- Cu5 Hg1 in #156: PET-OMAD-S (machine-learned potential) lowest Γ-point phonon frequency excluding acoustic modes (imaginary reported as negative) 22.49 1/cm
- In4 Mg1 O1 P4 in #215: MACE-MPA-0 (machine-learned potential) lowest Γ-point phonon frequency excluding acoustic modes (imaginary reported as negative) -99.14 1/cm